{"compound": "hexagonal Sc4AsTe3", "space_group": "#194", "method": "r²SCAN+rVV10", "width of the hyperbolic range of photon energy [eV]": 0.00, "chroma C*": 2, "lightness L*": 62, "redness a*": 2, "yellowness b*": 2, "least plasma energy over polarisations [eV]": 1.84}
{"compound": "Ag5Si2", "space_group": "Cmcm", "method": "r²SCAN", "width of the hyperbolic range of photon energy [eV]": 0.00, "chroma C*": 9, "lightness L*": 86, "redness a*": 3, "yellowness b*": 8, "least plasma energy over polarisations [eV]": 4.82}
{"compound": "Cu3SbTe4", "space_group": "C2/m", "method": "r²SCAN+rVV10", "width of the hyperbolic range of photon energy [eV]": 0.00, "chroma C*": 3, "lightness L*": 84, "redness a*": 0.00, "yellowness b*": 3, "least plasma energy over polarisations [eV]": 3.70}
{"compound": "tetragonal Pr2WC2", "space_group": "#136", "method": "r²SCAN", "width of the hyperbolic range of photon energy [eV]": 0.00, "chroma C*": 4, "lightness L*": 72.9, "redness a*": 3, "yellowness b*": 3, "least plasma energy over polarisations [eV]": 1.48}
{"compound": "Pt5HgP", "space_group": "P4/mmm", "method": "r²SCAN", "width of the hyperbolic range of photon energy [eV]": 0.00, "chroma C*": 6, "lightness L*": 83, "redness a*": -3, "yellowness b*": 5, "least plasma energy over polarisations [eV]": 4.02}
{"compound": "tetragonal ThRhSi3", "space_group": "#107", "method": "r²SCAN", "width of the hyperbolic range of photon energy [eV]": 0.00, "chroma C*": 3, "lightness L*": 78.4, "redness a*": -1, "yellowness b*": 3, "least plasma energy over polarisations [eV]": 2.82}
{"compound": "trigonal TiTa2C3", "space_group": "#164", "method": "r²SCAN", "width of the hyperbolic range of photon energy [eV]": 0.00, "chroma C*": 9, "lightness L*": 65, "redness a*": 9, "yellowness b*": 3.6, "least plasma energy over polarisations [eV]": 6.74}
{"compound": "In8Se", "space_group": "I4/mmm", "method": "r²SCAN", "width of the hyperbolic range of photon energy [eV]": 0.00, "chroma C*": 3, "lightness L*": 92.3, "redness a*": -1, "yellowness b*": 3, "least plasma energy over polarisations [eV]": 5.52}
{"compound": "orthorhombic Nb4V2Si5", "space_group": "#72", "method": "r²SCAN", "width of the hyperbolic range of photon energy [eV]": 0.00, "chroma C*": 1, "lightness L*": 75.7, "redness a*": -1, "yellowness b*": 0.0, "least plasma energy over polarisations [eV]": 2.00}
{"compound": "rhombohedral LaNi2Si", "space_group": "#166", "method": "r²SCAN", "width of the hyperbolic range of photon energy [eV]": 0.00, "chroma C*": 7, "lightness L*": 79, "redness a*": 3, "yellowness b*": 7, "least plasma energy over polarisations [eV]": 3.20}
{"compound": "GaNb4Se8", "space_group": "F-43m", "method": "r²SCAN", "width of the hyperbolic range of photon energy [eV]": 0.00, "chroma C*": 7, "lightness L*": 64, "redness a*": 5, "yellowness b*": -5, "least plasma energy over polarisations [eV]": 0.95}
{"compound": "Nb2Se", "space_group": "C2/m", "method": "r²SCAN", "width of the hyperbolic range of photon energy [eV]": 0.00, "chroma C*": 3, "lightness L*": 77.4, "redness a*": 0.00, "yellowness b*": 3, "least plasma energy over polarisations [eV]": 2.14}
{"compound": "orthorhombic Rb3In2Bi3", "space_group": "#63", "method": "r²SCAN+rVV10", "width of the hyperbolic range of photon energy [eV]": 0.00, "chroma C*": 3, "lightness L*": 70, "redness a*": 2, "yellowness b*": -2, "share of sunlight that a flat surface absorbs [%]": 62}
{"compound": "orthorhombic Rb2PtSb", "space_group": "#63", "method": "r²SCAN", "width of the hyperbolic range of photon energy [eV]": 0.46, "chroma C*": 7, "lightness L*": 58, "redness a*": -2, "yellowness b*": -7, "least plasma energy over polarisations [eV]": 0.42}
{"compound": "hexagonal Ti2Ge", "space_group": "#194", "method": "r²SCAN", "width of the hyperbolic range of photon energy [eV]": 0.00, "chroma C*": 5, "lightness L*": 77, "redness a*": -3, "yellowness b*": 4, "least plasma energy over polarisations [eV]": 1.17}
{"compound": "hexagonal Ba2Au7In12", "space_group": "#174", "method": "r²SCAN", "width of the hyperbolic range of photon energy [eV]": 0.00, "chroma C*": 2, "lightness L*": 87, "redness a*": 1, "yellowness b*": 1, "least plasma energy over polarisations [eV]": 3.17}
{"compound": "lautite (CuAsS)", "method": "r²SCAN+rVV10", "width of the hyperbolic range of photon energy [eV]": 0.00, "chroma C*": 3, "lightness L*": 68, "redness a*": -3, "yellowness b*": -1, "share of sunlight that a flat surface absorbs [%]": 63}
{"compound": "monoclinic Zr2FeGe2", "space_group": "#12", "method": "r²SCAN", "width of the hyperbolic range of photon energy [eV]": 0.00, "chroma C*": 4, "lightness L*": 75, "redness a*": 0.00, "yellowness b*": 4, "least plasma energy over polarisations [eV]": 1.82}
{"compound": "MnGa4", "space_group": "Im-3m", "method": "r²SCAN", "width of the hyperbolic range of photon energy [eV]": 0.00, "chroma C*": 7, "lightness L*": 78, "redness a*": -5, "yellowness b*": -5, "least plasma energy over polarisations [eV]": 4.11}
{"compound": "tetragonal YPd5Hg2", "space_group": "#139", "method": "r²SCAN", "width of the hyperbolic range of photon energy [eV]": 0.00, "chroma C*": 1, "lightness L*": 77, "redness a*": 0.00, "yellowness b*": -1, "least plasma energy over polarisations [eV]": 3.38}
{"compound": "hexagonal ErZnAl", "space_group": "#194", "method": "r²SCAN", "width of the hyperbolic range of photon energy [eV]": 0.00, "chroma C*": 12, "lightness L*": 72.1, "redness a*": 8, "yellowness b*": 10, "least plasma energy over polarisations [eV]": 4.46}
{"compound": "orthorhombic ErWC2", "space_group": "#62", "method": "r²SCAN", "width of the hyperbolic range of photon energy [eV]": 0.00, "chroma C*": 4, "lightness L*": 74, "redness a*": 0.00, "yellowness b*": 4, "least plasma energy over polarisations [eV]": 2.53}
{"compound": "hexagonal RbAuTe", "space_group": "#194", "method": "r²SCAN", "width of the hyperbolic range of photon energy [eV]": 0.00, "chroma C*": 3.4, "lightness L*": 55, "redness a*": 1, "yellowness b*": -3, "share of sunlight that a flat surface absorbs [%]": 75}
{"compound": "tetragonal Mg2Rh4GaGe", "space_group": "#123", "method": "r²SCAN", "width of the hyperbolic range of photon energy [eV]": 0.00, "chroma C*": 3, "lightness L*": 76, "redness a*": -1, "yellowness b*": 2, "least plasma energy over polarisations [eV]": 4.50}